| crystal | symmetry | system | expt. | theory | remark | result |
|---|---|---|---|---|---|---|
| tetragonal WSiAs | P4/nmm | - | - | PET-OMAD-S (machine-learned potential) | without LO-TO splitting | top zone-centre optical mode 458 cm-1 |
| trigonal In₃GaSe₃S | P3m1 | at a pressure of 1 GPa | - | PET-OMAD-S+D3(BJ) (machine-learned potential) | - | average volume per atom 25 A^3/atom |
| layered perovskite Li₂SrTa₂O₇ | I4/mmm | - | - | SevenNet-l3i5 (machine-learned potential) | - | lowest zone-center optical phonon frequency (negative if imaginary) 68.10 cm-1 |
| L21 MnCo₂Si | - | - | saturation moment per atom = 1.27 μB | DFT-PBE | - | net magnetization 1.2 Bohr magnetons per atom |
| Li3FeN2 | Ibam | -1% uniaxial strain along [010] | - | PET-OMat-S (machine-learned potential) | - | average volume per atom 9 A^3/atom |
| monoclinic AlSe | C2/m | - | - | PET-MAD-S 1.6+D3(BJ) (machine-learned potential) | - | lowest zone-center optical phonon frequency (negative if imaginary) 112.8 cm-1 |
| trigonal CaSnPbCl₆ | P312 | biaxially strained by +1.2% in the (0001) plane | - | DFT-PBE | - | effective mass of electrons 0.65 m_e |
| trigonal InGa₃TeSe₃ | P3m1 | biaxially strained by +3% in the (0001) plane | - | PBE+D3(BJ) | - | lattice constant a 4.024 Å; unit-cell edge length c 15.91 Å; crystal density 5.125 g/cm3; average nearest-neighbor distance 2.569 Å; minimum first-shell distance around Te 2.788 Å; longest Te–X distance (X = first-shell neighbor) 2.788 Å |